Computed values

With rev-vdW-DF2, we obtain for atomic hydrogen on the Si-terminated (011) surface of PtSi (lattice axes b < a < c), precovered with 3.8 CH$_2$CHCH$_2$ per nm² (simulation cell of 1.58 nm² in the surface plane) (remark: this method missed its lab check on clean surfaces) a formation energy (against H2(g)) of -0.25 eV and a change in adsorption energy from the clean surface (positive if weaker) of 0.39 eV. Calculations on the band of the O-H stretch of weakly hydrogen-bonded OH bonded to Si (one mode per cell) at the reacting site after the step O-SiMe3* + GaMe3 → O-GaMe2* + SiMe4 (earlier: SiMe3(NMe2) binds at O-H and loses NMe2 as HNMe2) on α-cristobalite SiO$_2$(101) surface with 4.9 single silanol groups per nm² (lateral cell size 1.6 nm²) with DFT-PBEsol (remark: not checked against measurements; the product may have lower forms; rough, from few k-points) yield an infrared intensity (per cell, summed over both in-plane directions) of 15 km/mol. Calculations on the dissociation of adsorbed Al(N(CH$_3$)$_2$)F into adsorbed Al(N(CH$_3$)$_2$) and adsorbed F on the Al-terminated Ni$_2$Al$_3$(10$\bar{1}$1) surface with RPBE//rev-vdW-DF2 (remark: this method puts whole depositions too far uphill) yield a reaction energy (each species adsorbed separately) of 0.17 eV. With r2SCAN on HSE06 geometries, we obtain for Al$_{Ti}$-Y$_{Ti}$ in anatase titanium dioxide in I4$_1$/amd (charge -1, spin 1/2, about Cs symmetry, nucleus: O with 1 Al at 2.03 Å, 1 Ti at 2.16 Å and 1 Y at 2.34 Å, with the most spin) (remark: this charge is never the stable one; in a test radical the isotropic part was over 25% off the all-electron value) an isotropic ¹⁷O hyperfine coupling a of -100 MHz and an axial ¹⁷O hyperfine coupling b (A∥ = a + 2b) of -125 MHz. Calculations on AlEt3 adsorbed on Si0.5Ge0.5(100)-(2×1), with one Cl on each dimer atom (coverage 0.82 per nm², reacted: split into AlC4H10Cl (with Cl from the surface, unbound) and C2H5 (on Si), 1 Al-C bond opened) with RPBE-D3//r2SCAN+rVV10 (remark: not checked against measurements; one random arrangement of the alloy; counts from the monomer, though the vapour can be largely dimers; other products may be lower) yield a reactive adsorption energy from the gas (negative if exothermic) of -1.56 eV. Calculations on a shorted capacitor of wurtzite Al0.67Sc0.33N (0001) between Mo(110) electrodes (8 cation planes thick, ordered alloy with zigzag chains of the rarer cation, bcc Mo strained to fit the film, abrupt single-domain model, polarized from bottom to top, with one N vacancy in the outermost layer at the top interface, one per 83 Å², neutral cell, planes counted from the interface that the polarization points away from) with r2SCAN+rVV10 (remark: not checked against measurements) yield a density of states at the Fermi level in cation plane 1 of 0.043 per eV per cation, a density of states at the Fermi level in cation plane 2 of 0.0049 per eV per cation, a density of states at the Fermi level in cation plane 3 of 0.00065 per eV per cation, a density of states at the Fermi level in cation plane 4 of 0.00013 per eV per cation, a density of states at the Fermi level in cation plane 5 of 0.00047 per eV per cation and a density of states at the Fermi level in cation plane 6 of 0.0019 per eV per cation. With DFT-HSE06, we obtain for Al on Ge's site next to P on Ge's site in α-quartz GeO2 in P3121 (in its lowest form at each charge) (remark: the supercell may bias an open shell's anisotropy; not checked against measurements) a slope of the formation energy with tensile biaxial strain in the (001) plane (charge +1, Fermi level at the valence band top) of 28 meV/%, a slope of the formation energy with tensile strain under uniaxial stress along [100] (charge +1, Fermi level at the valence band top, minimum over orientations) of -1 meV/% and a slope of the formation energy with tensile strain under uniaxial stress along [100] (charge +1, Fermi level at the valence band top, maximum over orientations) of 23 meV/%. With DFT-r2SCAN, we obtain for an In atom (neighbours O at 2.09, 2.12, 2.12, 2.20, 2.22 and 2.62 Å; nearest metal Ga at 2.93 Å; 3.94 Å from the defect) at an O vacancy with one H 3.3 Å away (charge 0; as H on metal; the missing O was bonded to 3 Ga; the metals nearest to the vacant site are Ga at 1.4 Å, Ga at 1.8 Å, Ga at 2.2 Å, Ga at 3.2 Å and Ga at 3.6 Å) in amorphous In-Ga-O with In:Ga = 1:5 (remark: a learned potential made the glass; this form is never the stable one in HSE06) a net s spin on the atom (in its PAW sphere) of 0.001 electrons, a net p spin on the atom (in its PAW sphere) of 0.000 electrons and a net d spin on the atom (in its PAW sphere) of 0.000 electrons. Calculations on a single Nb adatom on bare MgO(100) with r2SCAN+rVV10 (remark: this method missed its lab check on barriers) yield a hopping diffusion barrier in the easiest direction of 0.552 eV. With DFT-r2SCAN, we obtain for Ti$_{Ni}$ in nickel disilicide (NiSi$_2$) in Fm$\bar{3}$m a Bader charge of Ti of 1.14 e, a magnetic moment of Ti of 0 μB and a shortest Ti-Si distance of 2.47 Å. Calculations on V_Ga near the interface of pseudomorphic Al$_{0.25}$Ga$_{0.75}$N on GaN(0001) (depth 4.2 Å in GaN, interface 2 = N-polar (000$\bar{1}$) GaN meeting Al$_{0.25}$Ga$_{0.75}$N, 4 N nearest neighbours) with DFT-r2SCAN (remark: one site in one model; the defect moves or rebonds away from this site; includes a wider rearrangement of the stack; the same calculation in HSE06 missed its lab check) yield an effective correlation energy U (charge +3) of 0.75 eV. Calculations on Ca$_{La}$ in rhombohedral lanthanum aluminate (spin magnetic moments of 2 and 1 μB in charge states +1 and 0, respectively) with HISS (remark: such values missed their lab check) yield a vertical emission energy if radiative (electron capture at charge +1) of 4.33 eV and a vertical photoionization energy (hole release from charge +1) of 1.83 eV.